SevenNet-l3i5 (machine-learned potential) run on MoP (space group P-6m2) finished: heat of formation = -0.71 eV atom⁻¹
PBE run on NiPt (space group R-3m, #166) finished: magnetic moment = 0.51 μ_B/atom [expt.: NiPt (disordered, Fm-3m): saturation moment per atom = 0.25 μB (disordered, vibrating sample magnetometer)]